DFT results

| compound | symmetry | case | method | remark | result |
|---|---|---|---|---|---|
| (100)-oriented NiFeB2 surface | Pmn2_1 | 4.6 Å thick film | PBE | doubtful | mean distance to the closest neighbouring atom 1.940 angstrom; film thickness measured between the outermost atomic centers 3.156 angstrom; minimum atomic pair distance r_min 1.818 angstrom |
| 2H-tungsten telluride | - | two-dimensional structure, thickness of 2 layers | rev-vdW-DF2 | - | mean distance to the closest neighbouring atom 2.735 angstrom; vertical height h between the lowest and highest atoms 10.69 angstrom; mean interlayer spacing ⟨d⟩ 7.050 angstrom |
| (110)-oriented AlNiRuTa surface | P4mm | 10.7 Å thick film | PBE | - | mean distance to the closest neighbouring atom 2.553 angstrom; film thickness measured between the outermost atomic centers 8.882 angstrom; minimum atomic pair distance r_min 2.458 angstrom |
| (001)-oriented RuMnP2 surface | P2_1/m | 18.0 Å thick film | PBEsol | doubtful | mean distance to the closest neighbouring atom 2.269 angstrom; film thickness measured between the outermost atomic centers 17.25 angstrom; minimum atomic pair distance r_min 2.211 angstrom |
| (100)-oriented ordered AgI0.5Br0.5 surface | P4/nmm | 6.4 Å thick film | PBE | - | mean distance to the closest neighbouring atom 2.626 angstrom; film thickness measured between the outermost atomic centers 6.425 angstrom; minimum atomic pair distance r_min 2.505 angstrom |
| Ga3Al2As5 | Cm | (010) surface, 6.0 Å film | PBEsol | - | mean distance to the closest neighbouring atom 2.453 angstrom; film thickness measured between the outermost atomic centers 4.522 angstrom; minimum atomic pair distance r_min 2.435 angstrom |
| (100)-oriented BiLaOSe2 surface | P4/nmm | 4.1 Å thick film | PBEsol | - | mean distance to the closest neighbouring atom 2.486 angstrom; film thickness measured between the outermost atomic centers 4.824 angstrom; minimum atomic pair distance r_min 2.267 angstrom |
| (100)-oriented high-temperature tetragonal niobium oxide phosphate surface | - | 6.5 Å thick film | PBEsol | - | mean distance to the closest neighbouring atom 1.615 angstrom; film thickness measured between the outermost atomic centers 6.145 angstrom; minimum atomic pair distance r_min 1.461 angstrom |
| (11-20)-oriented InScO3 surface | R3c | 8.1 Å thick film | PBEsol | - | mean distance to the closest neighbouring atom 2.039 angstrom; film thickness measured between the outermost atomic centers 7.301 angstrom; minimum atomic pair distance r_min 1.907 angstrom |
| (100)-oriented RuSeTe surface | Pmn2_1 | 9.9 Å thick film | PBE | - | mean distance to the closest neighbouring atom 2.478 angstrom; film thickness measured between the outermost atomic centers 8.107 angstrom; minimum atomic pair distance r_min 2.351 angstrom |
| (110)-oriented cubic titanium monocarbide surface | - | 4.6 Å thick film | PBE | - | mean distance to the closest neighbouring atom 2.128 angstrom; film thickness measured between the outermost atomic centers 3.070 angstrom; minimum atomic pair distance r_min 2.088 angstrom |
| gallium(III) arsenide | - | (10-10)-oriented film, thickness ~10 Å, Sb replacing the outermost As atoms | LDA | - | mean distance to the closest neighbouring atom 2.443 angstrom; vertical height h between the lowest and highest atoms 9.012 angstrom; nearest-neighbour distance from a substitution site to the rest of the slab 2.530 angstrom |